| formula | symmetry | case | method | remark | result |
|---|---|---|---|---|---|
| Fe2Co2PtNi | P6mm | 1 + 1 superlattice | PBEsol | - | enthalpy of formation 0.02 eV/atom |
| monoclinic Mn<sub>2</sub>CoNiSi<sub>2</sub> | #14 | SL with (m, n) = (2, 2) | HSE06 | - | calculated energy gap 0.00 eV |
| monoclinic FeRuN<sub>4</sub> | #10 | SL with (m, n) = (1, 1) | WC | - | N(E) within ~0.4 eV of E<sub>F</sub> 0.686 states/eV per atom |
| orthorhombic Pb<sub>4</sub>Cd<sub>2</sub>Se<sub>3</sub>S<sub>3</sub> | #47 | SL with (m, n) = (1, 1) | r²SCAN | doubtful | electron effective mass m* 0.19 mₑ |
| tetragonal MgCu<sub>2</sub>SnSe<sub>4</sub> | #111 | - | PBEsol | - | reflectivity R(λ = 589 nm) 25.00 %; real part of the complex refractive index at 589 nm 2.740; extinction coefficient k at 589 nm 0.791; real part of the complex refractive index at 193 nm 1.952; extinction coefficient k at 193 nm 2.141 |
| rhombohedral SrCeN<sub>2</sub> | #166 | - | HSE06 | - | hole effective mass m<sub>h</sub>* harmonically averaged over directions 0.705 mₑ |
| tetragonal FeNiZn<sub>4</sub>Cd<sub>2</sub> | #123 | - | PBEsol | - | magnetization M 0.27 μ_B/atom |
| orthorhombic VWB<sub>4</sub> | #51 | SL with (m, n) = (2, 2) | PET-MAD-S 1.6 (machine-learned potential) | - | enthalpy of formation -0.43 eV/atom |
| monoclinic ZrSnS<sub>2</sub>Se<sub>2</sub> | #8 | - | LDA | - | N(E) within ~0.4 eV of E<sub>F</sub> 0.263 states/eV per atom |
| Ba2La4FeCo | R3m | 1 + 1 superlattice | vdW-DF3-opt1 | - | N(E) within ~0.4 eV of E<sub>F</sub> 1.178 states/eV per atom |
| orthorhombic LaAgO<sub>3</sub> | #40 | - | MACE-MPA-0 (machine-learned potential) | - | volume 15.3 Å³/atom |
| AlSbGa2Se4Te2 | R3m | 2 + 2 superlattice | HSE06+D3 | doubtful | calculated energy gap 0.44 eV |